First-principles data

crystal & system & theory & remark & result \\
\hline
pair of neutral Ni and Zr atoms in vacuum & spin treatment: unrestricted, state: lowest found & scalar-relativistic MP2 & less sure, as one determinant describes the pair poorly; unlike r2SCAN's & number of unpaired electrons (n_α − n_β) at r = 2 Å 0.00 \\
pair of neutral Xe and Lu atoms in vacuum & spin treatment: unrestricted, state: lowest found & scalar-relativistic CCSD(T) & unlike r2SCAN's & number of unpaired electrons (n_α − n_β) at r = 0.4 Å 3; number of unpaired electrons (n_α − n_β) at r = 1.5 Å 1 \\
pair of neutral S and Ca atoms in vacuum & spin treatment: unrestricted, state: lowest found & scalar-relativistic LDA & unlike r2SCAN's & number of unpaired electrons (n_α − n_β) at r = 0.7 Å 2; number of unpaired electrons (n_α − n_β) at r = 1.1 Å 0.00; number of unpaired electrons (n_α − n_β) at r = 1.3 Å 0.00 \\
pair of neutral Be and Ge atoms in vacuum & spin treatment: unrestricted, state: lowest found & scalar-relativistic ωB97M-V & unlike r2SCAN's & number of unpaired electrons (n_α − n_β) at r = 1.1 Å 0.00; number of unpaired electrons (n_α − n_β) at r = 1.2 Å 0.00 \\
pair of neutral Kr and Sr atoms in vacuum & spin treatment: unrestricted, state: lowest found & scalar-relativistic LDA & unlike r2SCAN's & number of unpaired electrons (n_α − n_β) at r = 1 Å 0.00; number of unpaired electrons (n_α − n_β) at r = 1.2 Å 2; number of unpaired electrons (n_α − n_β) at r = 1.3 Å 2 \\
pair of neutral N and Sc atoms in vacuum & spin treatment: unrestricted, state: lowest found & scalar-relativistic MP2 & unlike r2SCAN's & number of unpaired electrons (n_α − n_β) at r = 0.125 Å 2; number of unpaired electrons (n_α − n_β) at r = 0.15 Å 2; number of unpaired electrons (n_α − n_β) at r = 0.2 Å 2; number of unpaired electrons (n_α − n_β) at r = 0.25 Å 2; number of unpaired electrons (n_α − n_β) at r = 0.3 Å 2; number of unpaired electrons (n_α − n_β) at r = 0.35 Å 2 \\
pair of neutral Ga and Ba atoms in vacuum & spin treatment: unrestricted, state: lowest found & scalar-relativistic Hartree-Fock & unlike r2SCAN's & number of unpaired electrons (n_α − n_β) at r = 0.3 Å 3; number of unpaired electrons (n_α − n_β) at r = 0.4 Å 3; number of unpaired electrons (n_α − n_β) at r = 2 Å 3; number of unpaired electrons (n_α − n_β) at r = 2.2 Å 3 \\
pair of neutral As and Cd atoms in vacuum & spin treatment: unrestricted, state: lowest found & scalar-relativistic r2SCAN & - & number of unpaired electrons (n_α − n_β) at r = 2.4 Å 3; number of unpaired electrons (n_α − n_β) at r = 2.6 Å 3 \\
pair of neutral Fe and Pb atoms in vacuum & spin treatment: unrestricted, state: lowest found & scalar-relativistic ωB97M-V & unlike r2SCAN's & number of unpaired electrons (n_α − n_β) at r = 0.4 Å 0.00 \\
an isolated pair of neutral Ti and Sb atoms & lowest electronic state found, spin-unrestricted & scalar-relativistic r2SCAN & spin-contaminated, so the true ground state's may differ & number of unpaired electrons (n_α − n_β) at r = 0.3 Å 1; number of unpaired electrons (n_α − n_β) at r = 2.2 Å 1; number of unpaired electrons (n_α − n_β) at r = 2.4 Å 1 \\
an isolated pair of neutral Y and Ba atoms & lowest electronic state found, spin-unrestricted & scalar-relativistic ωB97M-V & unlike r2SCAN's & number of unpaired electrons (n_α − n_β) at r = 0.7 Å 1; number of unpaired electrons (n_α − n_β) at r = 1.5 Å 3; number of unpaired electrons (n_α − n_β) at r = 2.2 Å 1; number of unpaired electrons (n_α − n_β) at r = 2.4 Å 1 \\
pair of neutral Li and Te atoms in vacuum & spin treatment: unrestricted, state: lowest found & scalar-relativistic r2SCAN & - & number of unpaired electrons (n_α − n_β) at r = 0.1 Å 1; number of unpaired electrons (n_α − n_β) at r = 0.125 Å 1; number of unpaired electrons (n_α − n_β) at r = 0.15 Å 1; number of unpaired electrons (n_α − n_β) at r = 0.2 Å 1; number of unpaired electrons (n_α − n_β) at r = 0.25 Å 1; number of unpaired electrons (n_α − n_β) at r = 0.3 Å 1 \\